Computed values

Compound	Symmetry	Functional	Result
K₂Li₂SnTe₄	Fmm2	DFT (PBEsol)	harmonic average of the effective mass of holes over crystal directions 0.625 m_e; G_Hill 10.81 GPa; E_VRH 27.13 GPa; VRH Poisson's ratio 0.255; aggregate compressional wave velocity V_P 2.752 km/s
W₄SeS₂Te₅	Cm	r2SCAN+rVV10	harmonic average of the effective mass of holes over crystal directions 1.508 m_e; mixing energy relative to W₄Se₃Te₅ and W₄S₃Te₅ in the Cm structure 1.208 meV per atom